DFT (r2SCAN) predicts that rhombohedral VMo2CrO6 (#146) (under 2 GPa pressure) has a lowest optical-branch frequency at the BZ center (negative for an imaginary mode) of 166.4 1/cm. DFT (PBEsol) gives rhombohedral VFe2Ni (#166) a lowest optical-branch frequency at the BZ center (negative for an imaginary mode) of 21.33 1/cm. HSE12s predicts that ZrIr2Zn (P4/mmm) (+1.5% biaxial strain in the (110) plane, other dimensions held) has a lowest optical-branch frequency at the BZ center (negative for an imaginary mode) of 128.2 1/cm. vdW-DF3-opt2 predicts that cubic Cs2AgIrCl6 (#225) has a lowest optical-branch frequency at the BZ center (negative for an imaginary mode) of 50.46 1/cm. DFT (r2SCAN) predicts that antifluorite Mg2Ge (#225) has a lowest optical-branch frequency at the BZ center (negative for an imaginary mode) of 220.2 1/cm. DFT (r2SCAN) gives stannite Cu2MnSnS4 (+0.5% equibiaxial strain in (110)) a lowest optical-branch frequency at the BZ center (negative for an imaginary mode) of 71.83 1/cm. DFT (PBEsol) gives monoclinic SnSi4Ge2C (#6) (+2% equibiaxial strain in (001)) a lowest optical-branch frequency at the BZ center (negative for an imaginary mode) of 55.16 1/cm. AM05 gives CdGeN2 (R-3m) a lowest optical-branch frequency at the BZ center (negative for an imaginary mode) of 77.39 1/cm. Stillinger-Weber (force field) gives tetragonal CdHg3Te4 (#121) ([001], [110] shear strain component = +4.5%) a lowest optical-branch frequency at the BZ center (negative for an imaginary mode) of 56.19 1/cm. DFT (PBEsol) predicts that Mg3Cu2Sn (P4/mmm) has a lowest optical-branch frequency at the BZ center (negative for an imaginary mode) of 52.66 1/cm. DFT (PBEsol) predicts that bixbyite In2O3 (#206) has a lowest optical-branch frequency at the BZ center (negative for an imaginary mode) of 94.66 1/cm and a refractive index difference n_e − n_o of 0.000. DFT (PBEsol) gives NbRuCu4 (F-43m) a lowest optical-branch frequency at the BZ center (negative for an imaginary mode) of 108.5 1/cm.